Computed values

Task: estimate the WC result for TiWRh2 (space group #123).
Answer: density of states within about 0.2 eV of the Fermi level 0.875 states/eV per atom and mean Fermi velocity 3.920 10⁵ m/s

Q: What does PW91 give for the (10-10) MgScPtSi surface (space group #186) (7.5 Å film)?
A: The density of states within about 0.2 eV of the Fermi level is 0.439 states/eV per atom.

Q: What does GGA-PBE give for a (0001)-cut slab of FeCo2 (about 12 Å thick ({111} on the underlying cubic axes))?
A: The density of states within about 0.2 eV of the Fermi level is 1.262 states/eV per atom, the spin polarisation near the Fermi level is -73.46 % and the largest spin moment on one atom is 2.511 μB.

Q: What does GGA-PBEsol give for a (110) slab of tetrataenite (NiFe) (10.7 Å film)?
A: The density of states within about 0.2 eV of the Fermi level is 0.856 states/eV per atom and the largest spin moment on one atom is 2.975 μB.